DFT results

surface reaction Ru(dmbd)(CO)3* -> Ru(CH3C(CH2)C(CH2)CH2)(CO)3* + H* over the (10-15) facet of Ru precovered with 5.9 CO per nm², 1.69 nm² cell, dmbd: 2,3-dimethylbutadiene by harmonic transition-state theory on optB88-vdW//rev-vdW-DF2 (remark: the same calculation in rev-vdW-DF2 missed its lab check on clean surfaces' barriers; any barrier to entering the layer is left out; may be too fast, as any rise to the separated fragments isn't counted) → log10 of the reactive sticking coefficient at 300 °C, neglecting site blocking by the layer 0.0